Simulation summary

crystal  system  functional  remark  electron-impact ionization rate constant (Maxwellian EEDF, T<sub>e</sub> = 2 eV) [m³/s]  electron-impact ionization rate constant (Maxwellian EEDF, T<sub>e</sub> = 3 eV) [m³/s]  electron-impact ionization rate constant (Maxwellian EEDF, T<sub>e</sub> = 5 eV) [m³/s]  electron-impact ionization rate constant (Maxwellian EEDF, T<sub>e</sub> = 10 eV) [m³/s]
gaseous ZnEt(SH)  name: ethyl(sulfanyl)zinc  binary-encounter-Bethe (BEB) theory on G0W0 levels//ωB97X-D3(BJ)  not checked against measurements  4.4e-16  3.3e-15  2e-14  9.9e-14
gaseous ZrHF2  name: difluorohydridozirconium  binary-encounter-Bethe (BEB) theory on G0W0 levels//ωB97X-D3(BJ)  not checked against measurements  3.2e-16  2e-15  1.1e-14  5.2e-14
gaseous Co(EtCp)F  name: (ethylcyclopentadienyl)fluorocobalt  binary-encounter-Bethe (BEB) theory on G0W0 levels//ωB97X-D3(BJ)  not checked against measurements  5.1e-16  3.9e-15  2.5e-14  1.3e-13
gaseous ZrMeF2  name: difluoro(methyl)zirconium  binary-encounter-Bethe (BEB) theory on G0W0 levels//ωB97X-D3(BJ)  not checked against measurements  4.6e-16  2.8e-15  1.5e-14  7.1e-14